{"formula": "trigonal Sn4Cu3Co", "sg": "P-3m1", "xc": "MACE-MPA-0 (machine-learned potential)", "Hill-averaged shear modulus GH [GPa]": 30.54, "Hill Young's modulus EH [GPa]": 81.37, "single-crystal elastic constant C11 [GPa]": 115.8, "single-crystal elastic constant C12 [GPa]": 72.35, "single-crystal elastic constant C13 [GPa]": 54.77, "single-crystal elastic constant C33 [GPa]": 132.5}
{"formula": "Ni6PdCo", "sg": "P4/mmm", "xc": "MACE-MPA-0 (machine-learned potential)", "Hill-averaged shear modulus GH [GPa]": 91.34, "Hill Young's modulus EH [GPa]": 238.6, "single-crystal elastic constant C11 [GPa]": 343.4, "single-crystal elastic constant C12 [GPa]": 102.0, "single-crystal elastic constant C13 [GPa]": 170.3, "single-crystal elastic constant C33 [GPa]": 276.5}
{"formula": "orthorhombic GaAl2LuN4", "sg": "Cmmm", "xc": "SevenNet-l3i5 (machine-learned potential)", "Hill-averaged shear modulus GH [GPa]": 86.11, "Hill Young's modulus EH [GPa]": 226.9, "Poisson's ratio (Voigt–Reuss–Hill average)": 0.318, "longitudinal sound speed in the polycrystalline material [km/s]": 6.643, "speed of sound (shear waves, polycrystal) [km/s]": 3.433, "Debye temperature from elastic constants [K]": 529.8}
{"formula": "monoclinic PtCoZr2Si2", "sg": "C2/m", "xc": "PET-OMat-S (machine-learned potential)", "Hill-averaged shear modulus GH [GPa]": 102.2, "Hill Young's modulus EH [GPa]": 256.0, "Poisson's ratio (Voigt–Reuss–Hill average)": 0.253, "longitudinal sound speed in the polycrystalline material [km/s]": 5.971, "speed of sound (shear waves, polycrystal) [km/s]": 3.435, "Debye temperature from elastic constants [K]": 453.1}
{"formula": "monoclinic TaBa3S6", "sg": "C2/m", "xc": "MACE-MPA-0 (machine-learned potential)", "Hill-averaged shear modulus GH [GPa]": 11.31, "Hill Young's modulus EH [GPa]": 31.16, "Poisson's ratio (Voigt–Reuss–Hill average)": 0.377, "longitudinal sound speed in the polycrystalline material [km/s]": 3.663, "speed of sound (shear waves, polycrystal) [km/s]": 1.626, "Debye temperature from elastic constants [K]": 174.9}
{"formula": "Y4Si5Ge3", "sg": "C2", "xc": "SevenNet-l3i5 (machine-learned potential)", "Hill-averaged shear modulus GH [GPa]": 9.78, "Hill Young's modulus EH [GPa]": 28.17, "Poisson's ratio (Voigt–Reuss–Hill average)": 0.440, "longitudinal sound speed in the polycrystalline material [km/s]": 4.345, "speed of sound (shear waves, polycrystal) [km/s]": 1.428, "Debye temperature from elastic constants [K]": 176.5}
{"formula": "orthorhombic NiPt", "sg": "Pmmn", "xc": "EAM (force field)", "Hill-averaged shear modulus GH [GPa]": 51.33, "Hill Young's modulus EH [GPa]": 142.2, "Poisson's ratio (Voigt–Reuss–Hill average)": 0.385, "longitudinal sound speed in the polycrystalline material [km/s]": 4.071, "speed of sound (shear waves, polycrystal) [km/s]": 1.758, "Debye temperature from elastic constants [K]": 253.6}
{"formula": "In3Al2Sb2As3", "sg": "Imm2", "xc": "PET-MAD-S 1.6+D3(BJ) (machine-learned potential)", "Hill-averaged shear modulus GH [GPa]": 27.34, "Hill Young's modulus EH [GPa]": 70.62, "Poisson's ratio (Voigt–Reuss–Hill average)": 0.291, "HV (empirical estimate) [GPa]": 4.128, "longitudinal sound speed in the polycrystalline material [km/s]": 4.259, "speed of sound (shear waves, polycrystal) [km/s]": 2.310}